When a substitutional Cd atom (Cd<sub>Si</sub>) in c-silicon (charge -1, spin 1/2, about Cs symmetry, nucleus: Si with 4 Si at 2.35 to 2.36 Å, 6.07 Å from the atom with the most spin, mean of 2 alike) is calculated with DFT-HSE06 (remark: sensitive to the k-mesh; the isotropic part lacks core polarization), the A<sub>iso</sub>(²⁹Si) is -10.5 MHz and the silicon-29 dipolar hyperfine coupling constant (A∥ − A<sub>iso</sub>)/2 is -3.39 MHz.